Simulation summary

- trigonal Ga5InN6 (P3m1, #156), +1% biaxial (0001) strain at constant perpendicular cell length: DFT-r2SCAN harmonic mean of the directional hole effective masses 0.585 m_e, strain energy Es 3.210 meV/atom, average in-plane stress (tensile positive) 4.205 GPa
- rhombohedral YAlO3 (R32, #155): optB86b-vdW (remark: doubtful) harmonic mean of the directional hole effective masses 1.731 m_e
- trigonal ordered Sn0.125Si0.875C (P3m1, #156): DFT-PBEsol harmonic mean of the directional hole effective masses 0.612 m_e
- rhombohedral ScGaO3 (R32, #155): PBEsol+D3(BJ) (remark: doubtful) harmonic mean of the directional hole effective masses 1.414 m_e
- palmierite-type Sr3P2O8, (0001) in-plane biaxial strain of -0.8%: DFT (LDA) harmonic mean of the directional hole effective masses 1.788 m_e, strain energy Es 1.231 meV/atom, average in-plane stress (tensile positive) -1.718 GPa
- orthorhombic ordered PbZr0.5Ti0.5O3 (Pmm2, #25), +2% strain along [001], no Poisson relaxation: DFT (LDA) (remark: doubtful) harmonic mean of the directional hole effective masses 0.554 m_e
- monoclinic ordered MgSn0.5Si0.5O3 (Cm, #8): vdW-DF-cx (remark: doubtful) harmonic mean of the directional hole effective masses 5.545 m_e
- tetragonal Cs2SrV4O12 (P4/mmm, #123): DFT-r2SCAN harmonic mean of the directional hole effective masses 2.828 m_e